Calculated properties

* orthorhombic In2SnTeO8 [Cmmm]: DFT-r2SCAN electron effective mass along [001] 0.21 mₑ, electron effective mass along a 0.22 mₑ, effective electron mass in the b direction 0.28 mₑ
* KNaTeBr6 [P312]: r2SCAN+rVV10 in-plane electron effective mass m*ab 2.2 mₑ, electron effective mass along [001] 1.0 mₑ
* monoclinic PbNp2Br8 [C2/m]: r2SCAN+rVV10 effective electron mass in the b direction 5.4 mₑ, electron effective mass me* at 10° from c 21 mₑ
* tetragonal PrZn2PN4 [I-42m]: DFT-r2SCAN in-plane electron effective mass m*ab 0.30 mₑ, electron effective mass along [001] 0.39 mₑ
* monoclinic Tl2CeGeSe4 [P2/m]: r2SCAN+rVV10 effective electron mass in the b direction 9.7 mₑ, electron m* at 2° relative to [101] 39 mₑ
* orthorhombic Rb2LiAlAs2 [Ibam]: r2SCAN+rVV10 effective electron mass in the b direction 0.19 mₑ, electron effective mass along [001] 0.20 mₑ, electron effective mass along a 0.22 mₑ
* trigonal Rb3NaCo2Br8 [P-3m1]: r2SCAN+U+rVV10 in-plane electron effective mass m*ab 32 mₑ, electron effective mass along [001] 20 mₑ
* rhombohedral Cs4K3NaBr8 [R-3m]: r2SCAN+rVV10 in-plane electron effective mass m*ab 0.39 mₑ, electron effective mass along [001] 0.40 mₑ
* tetragonal LaBi2O4Cl [P4/mmm]: DFT-r2SCAN in-plane electron effective mass m*ab 0.25 mₑ, electron effective mass along [001] 0.59 mₑ
* rhombohedral Na8CmSi6O18 [R-3m]: DFT-r2SCAN in-plane electron effective mass m*ab 2.7 mₑ, electron effective mass along [001] 9.2 mₑ
* monoclinic CsLaPdO3 [C2/m]: DFT-r2SCAN effective electron mass in the b direction 0.18 mₑ, electron effective mass at 7° from the normal to the bc plane 2.9 mₑ, electron effective mass me* at 7° from c 20 mₑ
* CeAgOTe [P4/nmm]: DFT-r2SCAN in-plane electron effective mass m*ab 2.9 mₑ, electron effective mass along [001] 24 mₑ
* monoclinic Cs2NpPu2S6 [C2/m]: r2SCAN+rVV10 effective electron mass in the b direction 1.4 mₑ, electron effective mass along a 4.0 mₑ
* PdIBr4 [P-1]: r2SCAN+rVV10 electron m* at 2° relative to [1−11] 0.67 mₑ, electron m* at 23° relative to [11−1] 4.9 mₑ, electron m* at 17° relative to [011] 17 mₑ
* orthorhombic RbTaMoO6 [Imma]: DFT-r2SCAN electron effective mass along a 1.2 mₑ, electron effective mass along [001] 3.9 mₑ, effective electron mass in the b direction 7.5 mₑ
* monoclinic K2SnCl4F2 [C2/m]: r2SCAN+rVV10 effective electron mass in the b direction 0.55 mₑ, conduction-band effective mass normal to the (001) plane 0.67 mₑ, electron effective mass along a 1.3 mₑ